Mo dopant at a twin boundary on the (21-31) plane of hcp ruthenium, 1.07 solute atoms per nm² by DFT (r2SCAN) (remark: this method missed its lab check) => most negative segregation energy among the sites, from the most stable site in bulk Ru (negative = attractive) -0.33 eV